DFT results

compound; symmetry; system; method; remark; result
(103) ZrPt2In7 surface; I4/mmm; -; r2SCAN; -; surface energy 0.88 J/m²
Ti10Sn3Sb3; P-62m; -; r2SCAN; -; bulk modulus 115 GPa
Ba16O15F; Im-3m; -; r2SCAN0; -; formation energy -2.76 eV per atom
w-AlN; -; vanadium-for-aluminum substitution; r2SCAN, against HSE06's band edges; -; "defect's donor level, below the conduction-band bottom 2.97 eV; defect's acceptor level, above the valence-band top 4.82 eV; defect's deepest level, from the nearer band edge 2.63 eV; peak of the defect's emission 2.22 eV; defect's classical barrier to capture 1.64 eV"
Al7SbTe16O44; P1; -; r2SCANh; -; "computed least direct gap 3.46 eV; density 5.15 g/cm³"
(10-10) AuSb surface; P63/mmc; -; r2SCAN+rVV10; -; work function 4.52 eV
Ga4SnO8; C2/m; start: r²SCAN; G0W0@r2SCAN; -; excess of the least direct gap over the band gap by G0W0 from r2SCAN 0.06 eV
La17LuBi6O36; P1; -; r2SCANh; -; net magnetic moment 0.00 μB per atom
ZrNbN2; P4/mmm; -; r2SCAN; -; computed band gap 0.00 eV
PtAg6; R-3m; compare: mixture; PBEsol; -; "volume in PBEsol 16.43 Å³ per atom; formation energy in PBEsol 0.042 eV per atom"
Au8In3Sn; Cm; -; r2SCAN; -; bulk modulus 85 GPa
(023) pseudobrookite-type CoTi2O5 surface; -; -; r2SCAN+rVV10; about 0.4 eV less on a face of like energy; "semilocal electron affinity 4.30 eV; semilocal ionisation energy 5.59 eV"
CaPb15Tm8Sb8O48; P1; -; r2SCANh; 4f levels left out; computed band gap 4.02 eV
monoclinic Ag2Mo2O7; P21/c; -; the study of doping limits (r2SCAN, against HSE06's band edges); -; "n-type doping limit below the conduction-band bottom 1.22 eV; p-type doping limit above the valence-band top 0.79 eV"
Zr2Ta3Ge4; Pnma; -; r2SCAN; -; net magnetic moment 0.00 μB per atom
Bi2O2S; Pnnm; -; HSE06; with spin-orbit coupling; energy above competing phases 70 meV/atom
LiMg2Ag2; I4/mmm; -; r2SCAN; -; "density 5.02 g/cm³; energy above competing phases 44 meV/atom; cohesive energy 2.30 eV/atom; states at Fermi level 0.31 per eV per atom"
Cu2MgSiSe3S; Cm; arsenic-for-selenium substitution; the study of a defect (r2SCAN, against HSE06's band edges, with one trapped carrier's self-interaction removed); -; defect's formation energy in mid-gap, under the growth that favours it 0.80 eV
B4C; Cm; interstitial gold atom; r2SCAN, against HSE06's band edges; -; "defect's donor level, below the conduction-band bottom 1.01 eV; defect's acceptor level, above the valence-band top 2.79 eV; defect's deepest level, from the nearer band edge 1.01 eV"
PbTi2O5; Pmmn; -; r2SCAN; -; "shear modulus 37 GPa; Young's modulus 90 GPa"
wurtzite ZnO; P63mc; Ni on Zn's site; the study of a defect in HSE06 (with r2SCAN's lattice and size correction); -; "defect's donor level by HSE06, below the conduction-band bottom 1.57 eV; defect's deepest level by HSE06, from the nearer band edge 0.96 eV"
WP4; C2/c; -; r2SCAN; -; "density 6.28 g/cm³; cohesive energy 4.60 eV/atom; states at Fermi level 0.08 per eV per atom"
Y3Cu4W8O28(AsO4); C2; -; HSEsol; -; volume 12.0 Å³ per atom
Zr4C3O; Cmmm; -; r2SCAN; -; "shear modulus 163 GPa; Young's modulus 395 GPa"